DFT results

Task: estimate the rev-vdW-DF2 result for Al/Ir-terminated IrAl(110) with adsorbed CH2CCCHCHC.
Answer: q_ads (Bader) -1.56 e, adsorption-induced work function shift Δφ for a surface area of 1.02 nm² per adsorbate -0.62 eV and harmonic ν_max of the adsorbate 3070 cm⁻¹